Calculations on electron transport in rhombohedral Cr1 La6 O12 in No. 148 with HSE06 + SOC (remark: The electrons are so heavy that they may hop rather than move in bands, which the calculation assumes) yield an absolute Seebeck coefficient S(T = 300 K) at doping level N = 1e+18 cm⁻³ of -769 μV/K, an absolute Seebeck coefficient S(T = 300 K) at doping level N = 1e+19 cm⁻³ of -570 μV/K, an absolute Seebeck coefficient S(T = 300 K) at doping level N = 1e+20 cm⁻³ of -372 μV/K and an absolute Seebeck coefficient S(T = 300 K) at doping level N = 1e+21 cm⁻³ of -172 μV/K.